HISS run on HfO2 [Pca21], C on O's site, on the O site with 4 Hf neighbours at a mean 2.18 Å, net spin 0 μB at charge +6 and 1 μB at charge +5, in a metastable form at charge +5 (remark: it has rearranged away from the named sites; one charge is never the lowest (negative U); an unsure charge correction; a lower structure may be missing; such values missed their lab check) finished: vertical emission energy if radiative (electron capture at charge +6) = 0.90 eV, vertical photoionization energy (electron release from charge +5) = 3.40 eV, vertical emission energy if radiative (hole capture at charge +5) = 3.57 eV, vertical photoionization energy (hole release from charge +6) = 6.07 eV
HISS run on diamond cubic silicon, nearest-neighbor Sb_{Si}–Sb_{Si} pair, net spin 0 μB at charge +2 and 1 μB at charge +1 (remark: the pair isn't bound at some charges; depends on the cell's size; such values missed their lab check) finished: vertical emission energy if radiative (electron capture at charge +2) = 0.24 eV, vertical photoionization energy (electron release from charge +1) = 0.26 eV, vertical emission energy if radiative (hole capture at charge +1) = 1.15 eV, vertical photoionization energy (hole release from charge +2) = 1.18 eV
r2SCAN run on HfZrO4 [Pc], S on O's site, on the O site with 2 Hf + 1 Zr neighbours at a mean 2.11 Å, net spin 1 μB at charge +1 and 0 μB at charge 0 (remark: one charge is never the lowest (negative U); the host also self-traps holes; such energies were too low in their lab check) finished: vertical emission energy if radiative (hole capture at charge 0) = 0.09 eV, vertical photoionization energy (hole release from charge +1) = 1.78 eV
HISS run on corundum (aluminum oxide), nearest-neighbor N_{O}–V_{O} pair, net spin 1 μB at charge +2 and 0 μB at charge +1, in a metastable form at charge +2 (remark: such values missed their lab check) finished: vertical emission energy if radiative (electron capture at charge +2) = 5.42 eV, vertical photoionization energy (electron release from charge +1) = 8.72 eV, vertical emission energy if radiative (hole capture at charge +1) = 0.73 eV, vertical photoionization energy (hole release from charge +2) = 4.03 eV
HISS run on monoclinic gallium(III) oxide, Ir_{Ga} defect, on the Ga site with 6 O neighbours at a mean 2.00 Å, net spin 2 μB at charge +2 and 1 μB at charge +1 (remark: such values missed their lab check) finished: vertical emission energy if radiative (electron capture at charge +2) = 3.11 eV, vertical photoionization energy (electron release from charge +1) = 4.82 eV
r2SCAN run on 4H-silicon carbide, nearest-neighbor B_{Si}–Mg_{Si} pair, on the quasi-cubic site of Si and the quasi-cubic site of Si, net spin 3 μB at charge 0 and 2 μB at charge -1, in a metastable form at charge -1 (remark: the spin is unsure; such energies were too low in their lab check) finished: vertical emission energy if radiative (electron capture at charge 0) = 1.99 eV, vertical photoionization energy (electron release from charge -1) = 2.40 eV, vertical emission energy if radiative (hole capture at charge -1) = 0.21 eV, vertical photoionization energy (hole release from charge 0) = 0.62 eV
r2SCAN run on alpha-quartz silica, nearest-neighbor Mg_{Si}–V_{O} pair, net spin 1 μB at charge +1 and 0 μB at charge 0 (remark: such energies were too low in their lab check) finished: vertical emission energy if radiative (electron capture at charge +1) = 5.12 eV, vertical photoionization energy (electron release from charge 0) = 6.55 eV, vertical emission energy if radiative (hole capture at charge 0) = 0.06 eV, vertical photoionization energy (hole release from charge +1) = 1.49 eV
r2SCAN run on alpha-gallium nitride, nearest-neighbor Zn_{Ga}–V_{Ga} pair, net spin 2 μB at charge 0 and 3 μB at charge -1, in a metastable form at charge 0 (remark: the same atoms are lower as another defect; may be a broken-symmetry spin state; the spin is unsure; such energies were too low in their lab check) finished: vertical emission energy if radiative (electron capture at charge 0) = 1.61 eV, vertical photoionization energy (electron release from charge -1) = 2.23 eV, vertical emission energy if radiative (hole capture at charge -1) = 0.13 eV, vertical photoionization energy (hole release from charge 0) = 0.76 eV
HSE06 run on rutile TiO2 [P42/mnm], Ni on Ti's site, net spin 1 μB at charge -1 and 2 μB at charge -2 (remark: depends on the cell's size; such energies were too low in their lab check) finished: vertical emission energy if radiative (electron capture at charge -1) = 1.39 eV
HISS run on diamond (carbon), nearest-neighbor B_{C}–V_{C} pair, net spin 0 μB at charge +1 and 1 μB at charge 0 (remark: such values missed their lab check) finished: vertical emission energy if radiative (electron capture at charge +1) = 5.08 eV, vertical photoionization energy (electron release from charge 0) = 5.30 eV, vertical emission energy if radiative (hole capture at charge 0) = 0.71 eV, vertical photoionization energy (hole release from charge +1) = 0.94 eV
HISS run on monoclinic zirconium dioxide, Oᵢ defect, net spin 1 μB at charge -1 and 0 μB at charge -2 (remark: one charge is never the lowest (negative U); the host also self-traps holes; such values missed their lab check) finished: vertical emission energy if radiative (hole capture at charge -2) = 0.87 eV, vertical photoionization energy (hole release from charge -1) = 4.59 eV
r2SCAN run on hexagonal lanthana, C_{O} defect, net spin 0 μB at charge +6 and 1 μB at charge +5, in a metastable form at charge +5 (remark: it has rearranged away from the named sites; one charge is never the lowest (negative U); an unsure charge correction; such energies were too low in their lab check) finished: vertical emission energy if radiative (electron capture at charge +6) = 0.85 eV, vertical photoionization energy (electron release from charge +5) = 2.91 eV